| Formula | Space group | System | Theory | Remark | Result |
|---|---|---|---|---|---|
| CH3C(C)C(ads) → CH2C(C)C(ads) + H(ads) on the Ni(111) surface | - | - | r2SCAN+rVV10//rev-vdW-DF2 | not checked against measurements | ΔrE for separately adsorbed species 0.79 eV |
| gas-phase ion-pair formation e⁻ + Ga(OEt)2 → Ga(OEt)⁺ + OEt⁻ + e⁻ | - | - | r2SCAN-D4//ωB97X-D3(BJ) | not checked against measurements | thermochemical threshold at 0 K 8.85 eV |
| Pca2_1 Hf0.5Zr0.5O2:Ge with 3.12% Ge on the cation sublattice and 3.12% uncompensated O vacancies on the O sublattice | - | zero stress, one Zr16Hf15GeO62 special quasirandom structure (SQS) | HSE06 | not checked against measurements | mean static dielectric constant at fixed strain 23.2; average ion-clamped dielectric constant ε∞ 4.77; static dielectric tensor component ε11 at fixed strain, with 1 along the long axis a 19.7; static relative permittivity εr along the b axis at constant strain 25.3; ε33^S (static, polar axis c) 24.7 |
| cubic ZnSe | F-43m | intrinsic-type stacking fault on the (111) plane, free-hole density of 2×10²⁰ /cm³ | PBEsol on r2SCAN geometries | not checked against measurements | planar fault energy 19.6 mJ/m² |
| CoSi2 | Fm-3m | free-standing 1.13 nm thick (110) film, 6 atomic layers | r2SCAN | not checked against measurements | per-atom excess energy E_exc vs. bulk (0 K) 0.267 eV atom⁻¹; excess energy normalized by the nominal surface area at 0 K 1.93 J/m2 |
| C2H2* + O* -> CHC* + OH* on Mo (111) | - | - | RPBE//rev-vdW-DF2 | not checked against measurements | ΔrE for separately adsorbed species 0.05 eV |
| amorphous Si3N4 surface with 4.3 NH2 and 4.3 NH groups per nm² | - | C atom (in C2H6In; bonded to 3 H and In; one of 2 alike) of reacted InMe3 (split into C2H6In (on N) and CH3 (on Si)), areal coverage of 0.86 per square nanometer | r2SCAN ΔSCF on r2SCAN+rVV10 geometries | not checked against measurements; one small patch, and a learned potential made the glass; the surface is metastable, as it has a lower form; other products may be lower | shift in carbon 1s binding energy from that of carbon bonded to 3 H and In in trimethylindium vapour -1.33 eV; initial-state part of the C 1s shift (relative to C bonded to 3 H and In in gaseous InMe3) -0.23 eV; final-state (screening) part of the C 1s shift (relative to C bonded to 3 H and In in gaseous InMe3) -1.10 eV |
| amorphous SiO2 film surface with an areal OH density of 4.1/nm² | - | reaction [C2H3O2]* + Mo(NMe2)4 → NMe2* + [C2H3O2]Mo(NMe2)3 (Mo(NMe2)4 = tetrakis(dimethylamido)molybdenum) at a full inhibitor layer of acetic acid (bound by AcOH + OH* → C2H3O2* + H2O; 3.4 per nm²), supercell area 1.45 nm², p_gas = 10 Pa | transition-state theory on rev-vdW-DF2//r2SCAN+rVV10 | not checked against measurements; an unconfirmed saddle; one patch of a glass that a learned potential made; the slab has a lower form; with estimated vibrations | Arrhenius activation energy at 250 °C, relative to the adsorbed state 0.72 eV; decadic logarithm of the rate coefficient in s⁻¹ for reaction out of the adsorbed state at 250 °C 6.2; log10 of the back-reaction rate constant in s⁻¹ at 250 °C 4.5; log10 of the reactive sticking probability at 250 °C -10.9 |
| BaMo3Se3 | P63/m | r2SCAN structure | r2SCAN | - | specific Sharvin conductance, (0001) plane 0.345 ×10¹⁵ S/m²; specific Sharvin conductance, (10-10) plane 0.0563 ×10¹⁵ S/m²; specific Sharvin conductance, (11-20) plane 0.0558 ×10¹⁵ S/m²; specific Sharvin conductance, (10-11) plane 0.310 ×10¹⁵ S/m² |
| hydroxylated m-HfO2(-111) slab with 2.3 singly coordinated and 2.3 bridge-bonded OH groups per nm² of surface | - | surface Hf atom (bonded to 7 O; 1.6 Å below the adsorbate-free surface's top heavy atom) beside reacted SiMe3Cl (split into C3H9Si (on O) and Cl (on Hf)), areal coverage of 0.76 per square nanometer | r2SCAN ΔSCF on r2SCAN+rVV10 geometries | its lab check passed, but had no case like this; other products may be lower; less sure for a transition metal in a compound | ΔBE(Hf 4f7/2) vs. the substrate peak 0.22 eV; initial-state component of the Hf 4f7/2 binding energy shift with respect to the substrate line 0.10 eV; Hf 4f7/2 XPS shift due to final-state effects, measured from the substrate's own peak 0.12 eV |
| Al0.67Sc0.33N (wurtzite), Ga content 33.3% of cation sites | - | zero stress, one Sc16Al16Ga16N48 special quasirandom structure (SQS) | HSE06 | - | vL along c at constant D 7.88 km/s |
| sapphire (Al2O3) | - | substitutional Gd impurity at the Al site, electrically neutral | PBEsol (partly with r2SCAN force constants) + T-matrix | not checked against measurements | phonon frequency at the scattering resonance 2.8 THz |